Simulation summary

Within r2SCAN, LaBi2 intermetallic (Cmcm) (no spin) is found to have a formation energy of -0.85 eV atom⁻¹.
Within r2SCAN, the rubidium sodium barium hydride RbNa2BaH5 (C2) is found to have a magnetic moment per atom of 0.00 μ_B/atom.
Within PBEsol, Th2RuPdSb4 (P-4m2) is found to have a density of 10.25 g/cm3 and a density of states at the Fermi energy of 0.93 per eV per atom.
The (11-21) surface of LaPdIn intermetallic (P-62m) was studied in PET-MAD, where its adsorption energy of intact N2 from a machine-learned potential, with geometries optimized by the same potential equals -0.54 eV.
Within r2SCAN, delafossite RhAgO2 (R-3m) is found to have a formation energy of -0.72 eV atom⁻¹.
Within r2SCAN, the (001) surface of Y2Ru2Al (I4/mmm) is found to have an E_surf of 0.65 J/m².
BaScF5 (C2/c) was studied in r2SCAN, where its magnetic moment per atom equals 0.00 μ_B/atom.
Within r2SCAN, Sr3ErCrO6 (R-3c) is found to have a density of 6.24 g/cm3 and a formation energy ΔE_cp relative to the most competing phases of -34 meV per atom.
Within r2SCAN, the sodium scandium gallium fluoride NaScGaF7 (C2) is found to have a density of 3.56 g/cm3, a formation energy ΔE_cp relative to the most competing phases of 21 meV per atom and a cohesive energy per atom of 4.88 eV atom⁻¹.
Li2PtGa intermetallic (F-43m) was studied in r2SCAN+rVV10, where its formation energy equals -0.67 eV atom⁻¹.
Within PBE, Cs2Cu5Au12 intermetallic (R-3m) is found to have a density of 13.02 g/cm3, a formation energy ΔE_cp relative to the most competing phases of 96 meV per atom, a cohesive energy per atom of 2.96 eV atom⁻¹ and a density of states at the Fermi energy of 0.25 per eV per atom.
LiMgPdSn intermetallic (F-43m) was studied in r2SCAN+rVV10, where its formation energy equals -0.60 eV atom⁻¹.
Ti6Sn2C5 (P-3m1) was studied in r2SCAN, where its magnetic moment per atom equals 0.00 μ_B/atom.
Within band alignment (HSE06, as a correction to r2SCAN+rVV10), the Na2TeBr6 (0001) surface (R-3) (against: CdTe) is found to have an E_CBM − E_CBM(CdTe) for the most stable facet in HSE06 of -0.13 eV, a HSE06 valence band offset (hole barrier) from CdTe at the most stable surface of 1.72 eV and a lowest carrier injection barrier from CdTe calculated with the HSE06 hybrid functional of -0.13 eV.
Within HSE06, Cs2SiF6 (Fm-3m) is found to have a computed smallest direct gap of 9.33 eV.
Within r2SCAN+rVV10, the gallium zirconium selenide GaZrSe (I4/mmm) is found to have a cell volume per atom of 19.1 A^3/atom.
The (001) surface of strontium palladium oxide SrPdO2 (P4/mmm) was studied in r2SCAN, where its E_surf equals 1.01 J/m².
Within r2SCAN+rVV10, the barium yttrium indium telluride BaYInTe4 (Pnma) is found to have a cell volume per atom of 34.3 A^3/atom.
The (110) surface of Nb2WTc intermetallic (Fm-3m) was studied in r2SCAN+rVV10, where its workfunction equals 4.62 eV.
the rubidium potassium sulfide RbKS (Pnma) was studied in r2SCAN+rVV10, where its cell volume per atom equals 31.6 A^3/atom.
reidite (ZrSiO4) (I41/a) was studied in r2SCAN, where its density equals 5.15 g/cm3, its formation energy ΔE_cp relative to the most competing phases equals 69 meV per atom and its cohesive energy per atom equals 6.97 eV atom⁻¹. In experiments on it, the density is 5.19 g/cm³ (scheelite type).
Within r2SCAN, the europium copper arsenide Eu2Cu4As5 (I4/mmm) is found to have a formation energy of -0.57 eV atom⁻¹.
Within r2SCAN, the (0001) surface of scandium titanium arsenide ScTi10As12 (P3m1) is found to have an E_surf of 0.69 J/m².
Within r2SCAN, β-dicalcium silicate is found to have a formation energy of -3.31 eV atom⁻¹. Experiment gives it a formation enthalpy of -2307.5 kJ/mol (β).